Formula & Space group & Method & Cell volume per atom [Å^3/atom] \\
\hline
Si₆TcTi₂ & C222, No. 21 & r2SCAN & 13.5 \\
Hg8Zn3FeTe12 & P1 & r²SCAN+rVV10 & 32.3 \\
Li2ReBr6 & R-3 & r²SCAN+rVV10 & 25.3 \\
HgGaSbTe & R3m & HSE06 & 31.9 \\
Co₃Mg₄O₃₂P₈SnSr₄ & P1, No. 1 & r²SCAN+U & 12.1 \\
Ru5Rh4 & I4/mmm & PBEsol & 13.4 \\
CaIrSi₂ & Cmcm, No. 63 & r2SCAN & 18.3 \\
Ag₈B₈O₃₁SeZn₁₆ & Cm, No. 8 & r²SCANh & 10.6 \\